We ran DFT-r2SCAN on La2O2(SO4) (space group I-42m) (element: O) and found that its mean O 1s core-level shift due to screening is 2.26 eV.